Simulation summary

compound  symmetry  system  theory  remark  calculated smallest direct gap [eV]
Mg2CdZnTe4  P3m1, trigonal  -  hybrid DFT (HSE06)  -  2.045
SnSi3  Cm, monoclinic  (001) in-plane biaxial strain of +1.5%  r2SCANh  -  1.217
TiSnPtSe6  P3m1, trigonal  (0001) in-plane biaxial strain of +3.6%, no out-of-plane cell relaxation  r2SCAN+D3(BJ)  doubtful: the gap is so narrow that the bands may be crossed or inverted  0.123
CuInGeS4  I-4, tetragonal  -  hybrid DFT (HSE06)  -  2.432